Calculated properties

According to r2SCAN, In4SnSb2Se (Aem2) has a formation energy per atom of -0.26 eV per atom. According to WC, Ni<sub>3</sub>ZnS<sub>4</sub> (#215) (remark: doubtful: it includes the strain energy of another functional's geometry) has a formation energy per atom of -0.29 eV per atom.